compound & case & functional & shortest distance from the molecule's H to an inhibitor's H [Å] & height of the precursor's Hf above the undisturbed layer's top heavy atom [Å] & net Bader charge of the adsorbed molecule [e] \\
\hline
bare Ru(0001) & (cyclopentadienyl)tris(dimethylamido)hafnium adsorbed on a full inhibitor layer of 1,3-dimethylimidazol-2-ylidene (bound by IMe → C5H7N2* + ½ H2; 3.8 per nm²), less one molecule per cell,, 1.57 nm² cell & r2SCAN+rVV10 & 2.09 & 2.1 & -0.04 \\